Q: What does SevenNet-0 (machine-learned potential) give for monoclinic Cs₂KInH₄ (space group Cm, No. 8)?
A: The formation energy is -0.16 eV/atom.

Q: What does hybrid DFT (HSE06) give for YScGa6 (space group P4/mmm) (remark: doubtful: it includes the strain energy of another functional's geometry)?
A: The formation energy is -0.55 eV/atom.

Task: estimate the HSE06+D3(BJ) result for orthorhombic Mo₂WSnS₈ (space group Amm2, No. 38) (remark: doubtful: it includes the strain energy of another functional's geometry).
Answer: formation energy -0.55 eV/atom

Task: estimate the PET-OMat-S (machine-learned potential) result for monoclinic CaV₂Se₄ (space group C2/m, No. 12).
Answer: formation energy -1.04 eV/atom

Task: estimate the hybrid DFT (HSE06) result for hexagonal TaAg₅ (space group P6̄2m, No. 189) (remark: doubtful: it includes the strain energy of another functional's geometry).
Answer: formation energy 0.34 eV/atom

Q: What does DFT (LDA) give for hexagonal TaC₂ (space group P6/mmm, No. 191)?
A: The formation energy is 1.31 eV/atom.

Task: estimate the r²SCAN+rVV10 result for PdAu2AgIn2 (space group R3m) (remark: doubtful: it includes the strain energy of another functional's geometry).
Answer: formation energy -0.14 eV/atom

Task: estimate the TM result for triclinic SrCu₂PF₈ (space group P1̄, No. 2) (remark: doubtful: it includes the strain energy of another functional's geometry).
Answer: formation energy -2.09 eV/atom

Task: estimate the DFT (r2SCAN) result for monoclinic Zr₈Ir₅RhCo₂ (space group Cm, No. 8).
Answer: formation energy -0.76 eV/atom

Q: What does DFT (LDA) give for A15 V₃Ir (remark: doubtful: it includes the strain energy of another functional's geometry)?
A: The formation energy is -0.47 eV/atom.

Q: What does SCAN give for cubic FeCo₂Zn (space group Fm3̄m, No. 225) (remark: doubtful: it includes the strain energy of another functional's geometry)?
A: The formation energy is -0.09 eV/atom.

Task: estimate the DFT (PBEsol) result for tetragonal Hf₄Pt₄InGaSb₂ (space group I4̄, No. 82).
Answer: formation energy -0.95 eV/atom

Task: estimate the hybrid DFT (HSE06) result for tetragonal Sn₂Cd₂S₃Te (space group P4mm, No. 99) (remark: doubtful: it includes the strain energy of another functional's geometry).
Answer: formation energy -0.37 eV/atom

Q: What does DFT (r2SCAN) give for cubic Cd₄Te₃S (space group Pm3̄m, No. 221)?
A: The formation energy is -0.40 eV/atom.

Q: What does PET-OMat-S (machine-learned potential) give for cubic MgTaRh₂ (space group Fm3̄m, No. 225)?
A: The formation energy is -0.57 eV/atom.

Q: What does r²SCAN+D3(BJ) give for trigonal Sn₃TeS₃Se₂ (space group P3m1, No. 156)?
A: The formation energy is -0.41 eV/atom.